Calculated properties

At the GGA-PBEsol level, rhombohedral Ba$_{2}$CdCu [No. 160] shows an elastic constant C13 of 7.97 GPa, an elastic constant C33 of 16.27 GPa, an elastic constant C44 of 5.00 GPa, a Poisson's ratio (Hill average) of 0.348, a longitudinal speed of sound in a polycrystal of 2.135 km/s and a transverse speed of sound in a polycrystal of 1.031 km/s.